Computed values

1. 3C-SiC, Sr_C, q = +4, defect density 1×10²⁰ cm⁻³, without phonon-carrier scattering: r²SCAN + T-matrix and Boltzmann transport (remark: this method missed its lab check on dopants that give free carriers; the defect's scattering is probably a little low; rough, as an atom is too loosely held to be harmonic) phonon thermal conductivity k_ph at room temperature for a Casimir length of 20 nm 25.8 W/m-K, phonon thermal conductivity k_ph at room temperature for a Casimir length of 100 nm 54.2 W/m-K, phonon thermal conductivity k_ph at room temperature for a Casimir length of 1000 nm 96.6 W/m-K